Computed values

- Ir growth on the Ir(111) surface by thermal ALD with CpIr(CO)2/HI/H₂ cycles, doses: 10 Pa for 2 s then 100 Pa for 10 s then 100 Pa for 10 s, with 5 s purges: a mean-field microkinetic model on RPBE//rev-vdW-DF2 (worse than guessing on published processes) (remark: this model missed its lab check; the precursor already loosens a ligand as it lands; the model has no sink for the precursor's carbon, so any that stays limits growth; no growth of Ir, with solid C favoured; that may be false, as this functional puts deposition too far uphill) net Ir growth per cycle (300 °C) 0.0052 atoms/nm²